Simulation summary

According to r²SCAN+rVV10, monoclinic ZnCdTe₂ (No. 8) has a dE_g/dP of 80.7 meV/GPa, a calculated bandgap volume deformation potential α_V of -3.80 eV, a calculated volume deformation potential of the minimum direct band gap of -3.80 eV and a K of 47.1 GPa.
At the r²SCAN level, orthorhombic In₃Au₂Mg₈ (No. 65) shows a bulk modulus of 49 GPa.
At the r²SCAN+U level, monoclinic Au₂NiGeO₄ (No. 10) shows a Néel temperature T_N of 19 K, a T_MF of 34 K, a paramagnetic Curie temperature θ_p of -2.3 K, a width of the magnon spectrum of 15 meV, a highest magnon speed of 3.6 km s⁻¹ and a lowest magnon velocity of 0.65 km s⁻¹.
At the r²SCAN level, orthorhombic Sn₂Pt₅Ca (No. 71) shows an interband imaginary permittivity ε″ at 0.5 eV of 57, an interband imaginary permittivity ε″ at 0.75 eV of 56, an interband imaginary permittivity ε″ at 1 eV of 38, an interband imaginary permittivity ε″ at 1.25 eV of 28, an interband imaginary permittivity ε″ at 1.5 eV of 25 and an interband imaginary permittivity ε″ at 2 eV of 25.
At the r²SCAN level, trigonal PuLaBaO₆ (No. 163) shows an electron effective mass of 17.00 m_e.
According to r²SCAN shifted to the HSE06 gap, monoclinic La₂SbO₅F (No. 14) has a long-wavelength index of refraction of 1.96, an ε_inf of 3.83, a 589 nm refractive index of 1.99, an optical birefringence (λ → ∞) of 0.024, an optical anisotropy Δn (589 nm) of 0.026 and an Abbe no. of 45.
According to r²SCAN, tetragonal NiRh₂Sb (No. 123) has a magnetization of 0.18 T and a spin polarisation at the Fermi level of -19 %.
According to r²SCAN, Sc6MoAs2 (P-62m) has an unscreened plasma energy of the conduction electrons of 1.19 eV, a smallest eigenvalue of the unscreened plasma frequency tensor of 1.07 eV, a lowest plasmon energy of 15.79 eV, a LSPR quality factor −ε′/ε″ (λ = 633 nm) of 0.11, a solar absorptivity of the opaque material of 49 % and a visible light transmittance of a 10 nm film of 31 %.
At the r²SCAN+rVV10 level, orthorhombic TiCoCs₂S₄ (No. 70) shows a cell volume per atom of 29.9 Å³/atom.
At the r²SCAN+rVV10 level, cubic Y₄Sb₃Te (No. 221) shows a main component V_zz of the EFG tensor at Sb of -1.94 ×10²¹ V/m², an asymmetry parameter of the electric field gradient at Sb of 0.00, an abs(C_Q) for Sb of 25.5 MHz, a highest-frequency Sb NQR line of 7.64 MHz and a main component V_zz of the EFG tensor at Te of 0.00 ×10²¹ V/m².
At the r²SCAN shifted to the HSE06 gap level, monoclinic LaVO₂(IO₃)₄·H₂O (No. 4) shows an index of refraction at 589 nm almost perpendicular to the ab-plane of 2.01, a n_b(589 nm) of 2.05 and a refractive index for 589 nm light polarised at an angle of 8° to the a-axis of 2.08.
According to r²SCAN, Cs6VF12 (R-3) has a cell volume per atom of 28.3 Å³/atom.